Calculated properties

formula & space group & method & remark & result \\
\hline
AlVO₄ & No. 216 & PET-OMAD-S (machine-learned potential) & - & bulk modulus K 96 GPa \\
Ti₂IrN & No. 166 & HISS & - & calculated band gap E_g 0.00 eV \\
CdIn2GeSb2As2 & Fmm2 & HSE06 & - & calculated band gap E_g 0.20 eV \\
Zr₂NiZn & No. 123 & SevenNet-0 (machine-learned potential) & - & volume 17.5 Å3/atom \\
InGa₂NSb₂ & No. 8 & PET-MAD-S 1.6 (machine-learned potential) & - & shear modulus (VRH average) 27.42 GPa; Hill Young's modulus E_H 71.66 GPa; Poisson's ratio (Hill) 0.307; v_L (polycrystal) 4.018 km/s; polycrystalline transverse sound velocity 2.121 km/s; Debye temperature from elastic wave velocities 247.4 K \\
Pb₃HgSe₃Te & No. 160 & GFN1-xTB (tight binding) & doubtful: the cell is unstable against strain in DFT & bulk modulus K 86 GPa \\
full-Heusler Ba₂AuSb & - & LDA & - & calculated direct gap E_g,dir 0.777 eV \\
NaCuHgGeSSe₃ & No. 1 & SevenNet-0 (machine-learned potential) & - & volume 25.9 Å3/atom \\
Sn₃GeC₂Pb₂ & No. 160 & PBEsol & doubtful: the cell and its end members may not have kept one structure & enthalpy of mixing ΔH_mix from the R3m end members Sn₃Ge₃Pb₂ and Sn₃C₃Pb₂ 119.6 meV/atom \\
K₂MgCdAs₂ & No. 115 & BEEF-vdW & - & bulk modulus K 27 GPa \\
BeCuGaSe₃ & No. 8 & PBEsol+D3(BJ) & doubtful & reciprocal of the direction-averaged inverse hole effective mass 0.305 m₀ \\
Nb₂Fe₃Sn₂ & No. 160 & LDA & - & reciprocal of the direction-averaged inverse hole effective mass 1.107 m₀ \\